Simulation summary

BiIn₂GaS₆ (bismuth indium gallium sulfide) (space group No. 11)
functional: r²SCAN+rVV10
ΔE_rxn for S(s) loss: 0.78 eV per S atom
first-step mass loss due to S release: 2.3 %

SnTa2MoS6 (space group P6322)
functional: r²SCAN+rVV10
ΔE_rxn for S(s) loss: 1.30 eV per S atom
first-step mass loss due to S release: 2.1 %

La₂SnS₅ (lanthanum tin sulfide) (space group No. 55)
functional: r²SCAN+rVV10
ΔE_rxn for S(s) loss: 0.86 eV per S atom
first-step mass loss due to S release: 5.8 %

RbCuS (rubidium copper sulfide) (space group No. 84)
functional: r2SCAN meta-GGA
remark: the crystal is unstable
ΔE_rxn for S(s) loss: 0.39 eV per S atom

Rb2ZrSnS4 (space group C2/c)
functional: r²SCAN+rVV10
ΔE_rxn for S(s) loss: 1.03 eV per S atom
first-step mass loss due to S release: 6.3 %

TlGaS₂ (thallium gallium sulfide) (space group No. 140)
functional: r²SCAN+rVV10
remark: the crystal is unstable
ΔE_rxn for S(s) loss: 1.41 eV per S atom

NaScS₂ (sodium scandium sulfide) (space group No. 166)
functional: r²SCAN+rVV10
ΔE_rxn for S(s) loss: 3.80 eV per S atom
first-step mass loss due to S release: 12.1 %

K₂MgSc₂S₅ (potassium magnesium scandium sulfide) (space group No. 160)
functional: r²SCAN+rVV10
remark: the crystal is unstable
ΔE_rxn for S(s) loss: 3.13 eV per S atom